Calculated properties

Within DFT-PBE, (H3O)PbI3 (space group R3) is found to have a volume of 32.0 Å³/atom.